r2SCAN+rVV10 predicts that rhombohedral NaMg₂As₂ (space group R3̄m) has a density of states N(E) averaged over approximately EF ± 0.2 eV of 0.296 states/eV per atom.

LDA predicts that NbPtSe4 (space group P2/m) (on the lattice of VPtSe4) has a density of states N(E) averaged over approximately EF ± 0.2 eV of 0.638 states/eV per atom.

LDA predicts that hexagonal Nb₃Co₃Ge₂Si (space group P6̄2m) has a density of states N(E) averaged over approximately EF ± 0.2 eV of 0.937 states/eV per atom, a spin polarization near the Fermi level of -4.19 % and a max. atomic spin moment ms of 0.158 μ_B.

LDA gives monoclinic RuCo₄Ni₂ (space group Cm) ((010) in-plane biaxial strain of -0.8%) a density of states N(E) averaged over approximately EF ± 0.2 eV of 1.420 states/eV per atom, a spin polarization near the Fermi level of -19.48 % and a max. atomic spin moment ms of 1.367 μ_B.

r2SCAN gives cubic LuPdZnAl (space group F4̄3m) a density of states N(E) averaged over approximately EF ± 0.2 eV of 0.377 states/eV per atom and an average Fermi velocity of 6.646 10⁵ m/s.

PBEsol predicts that δ-Pd₂Al₃ ((112̄0) biaxial strain, ε∥ = +3%, ε⊥ = 0) has a density of states N(E) averaged over approximately EF ± 0.2 eV of 0.245 states/eV per atom and a mean in-plane stress σ∥ (positive = tensile) of 8.503 GPa.

PBE predicts that a 2D form of MoTe₂ (uniaxially strained in-plane by -1%, normal to a shortest lattice vector) (remark: doubtful) has a density of states N(E) averaged over approximately EF ± 0.2 eV of 0.173 states/eV per atom.

SCAN predicts that tetragonal Sr₂SnNbO₆ (space group P4/mmm) (at 9 GPa) has a density of states N(E) averaged over approximately EF ± 0.2 eV of 0.307 states/eV per atom.

PBEsol gives TmZrSb (space group I4/mmm) (+3.6% uniaxial strain along [110], other dimensions held) a density of states N(E) averaged over approximately EF ± 0.2 eV of 3.745 states/eV per atom, a spin polarization near the Fermi level of -74.59 %, a max. atomic spin moment ms of 1.281 μ_B, a strain energy per atom of 11.22 meV/atom and a uniaxial stress (tension positive) of 4.177 GPa.

PBE predicts that trigonal Ta₂TiC₃ (space group P3̄m1) (-1.2% uniaxial deformation along [0001]) has a density of states N(E) averaged over approximately EF ± 0.2 eV of 0.312 states/eV per atom, a strain energy per atom of 2.312 meV/atom and a uniaxial stress (tension positive) of -5.490 GPa.

AM05 gives cubic Cu₃GaN (space group Pm3̄m) a density of states N(E) averaged over approximately EF ± 0.2 eV of 0.363 states/eV per atom.

PBEsol gives Ga-I ((001) in-plane biaxial strain of -3.6%) a density of states N(E) averaged over approximately EF ± 0.2 eV of 0.218 states/eV per atom, a strain energy per atom of 20.20 meV/atom and a mean in-plane stress σ∥ (positive = tensile) of -4.845 GPa.